## Al4PN3 (P-43m)
PBE results
enthalpy of formation: -1.04 eV/atom

## anatase HfO2 (I41/amd), (001) surface, 5.3 Å film
SevenNet-0 (machine-learned potential) results
specific surface energy: 1.22 J/m^2

## tantalum vanadium nitride TaVN2 (Imm2, no. 44)
r2SCAN results
remark: doubtful
electronic density of states near the Fermi level (within about 0.2 eV): 0.067 states/eV per atom

## tantalum niobium carbide Ta2NbC3 (Immm, no. 71), (001)-oriented surface, thickness t = 4.7 Å
PBEsol results
electronic density of states near the Fermi level (within about 0.2 eV): 0.702 states/eV per atom

## Mg-Pb compound MgPb (C2/m, no. 12), (001)-oriented surface, thickness t = 16.1 Å
RPBE results
electronic density of states near the Fermi level (within about 0.2 eV): 0.384 states/eV per atom

## Mg-Au-Cd compound Mg2AuCd (Fm-3m, no. 225)
PBEsol results
unit cell dimension a: 6.664 Å
density: 8.034 g/cm^3
average distance from each atom to its closest neighbor: 2.886 Å
minimum distance between any two atoms: 2.886 Å

## Sc3Al2N5 (C2/m)
PET-MAD-S 1.6 (machine-learned potential) results
compression modulus: 212 GPa

## HfZrO4 (P-4m2), neutral Zr vacancy, 24-atom cell
PBE results
total magnetic moment per cell: 4 μB
maximum site-projected spin moment: 0.651 μB

## GeSb2Se2Te2 (R3m)
rVV10 results
directionally averaged hole effective mass (harmonic mean): 0.279 mₑ

## In4Sb3As (R3m, no. 160)
PBE results
unit cell dimension a: 18.47 Å
c-axis lattice parameter: 11.30 Å

## sodium zinc mercury hydride Na2ZnHgH6 (Fm-3m, no. 225)
PBEsol results
compression modulus: 52 GPa

## SnGe2SiO8 (Pmmm, no. 47), neutral O vacancy (next to 1 Si), 36-site supercell, all Δμ = 0 relative to the elemental phases
MACE-MPA-0 (machine-learned potential) results
E_f: 4.10 eV

## Zn2STe (P3m1, no. 156), neutral H interstitial, 36-atom simulation cell
PBEsol results
maximum host-atom displacement Δr_max: 0.943 Å

## Al2Ga3As2Sb3(11-20) slab (R3m, no. 160), thickness t = 6.4 Å
PET-MAD-S 1.6 (machine-learned potential) results
specific surface energy: 0.66 J/m^2

## In3As2Sb(11-20) slab (P3m1, no. 156), thickness t = 8.8 Å
LDA results
remark: doubtful: it includes the strain energy of another functional's geometry
specific surface energy: 0.57 J/m^2

## niobium sulfide Nb2S5 (Pmmn, no. 59), (010)-oriented surface, thickness t = 15.1 Å
r2SCAN results
remark: doubtful: it includes the strain energy of another functional's geometry
specific surface energy: 0.40 J/m^2

## Si4CGe3 (R3m, no. 160), Co substitutional on Si (next to 1 C), sublattice concentration 1/16
GFN1-xTB (tight binding) results
electronic density of states near the Fermi level (within about 0.4 eV): 0.299 states/eV per atom

## YSc2AlN4 (P1)
PBEsol results
directionally averaged hole effective mass (harmonic mean): 0.402 mₑ
enthalpy of mixing ΔH_mix from the C2/m end members YSc3N4 and YAl3N4: 66.97 meV/atom

## hexagonal Li3P (P63/mmc, no. 194), Sn substitutional on P, +2% biaxial strain in the (0001) plane, 1/18 doping
PBEsol results
substitutional energy: 2.18 eV

## B20 MnSi(001) slab, thickness t = 9.0 Å
LDA results
vacuum work function: 4.37 eV

## Ti-Cu-Al compound TiCuAl4 (P4/nmm, no. 129), (100)-oriented surface, thickness t = 4.0 Å
PET-OMat-S (machine-learned potential) results
specific surface energy: 1.01 J/m^2

## Mg-Al compound MgAl2 (P-3m1, no. 164), (11-20)-oriented surface, thickness t = 5.9 Å
MEAM (force field) results
specific surface energy: 0.76 J/m^2

## SnSiGe2 (P-4m2, no. 115)
PBEsol results
density: 4.926 g/cm^3
average distance from each atom to its closest neighbor: 2.480 Å
average distance d_avg from Si to the 4 nearest atoms: 2.439 Å
average distance d_avg from Sn to the 4 nearest atoms: 2.605 Å

## AuSb2GaTe5 (P3m1, no. 156), neutral Au vacancy, 36-site supercell, all Δμ = 0 relative to the elemental phases
rVV10 results
E_f: 0.31 eV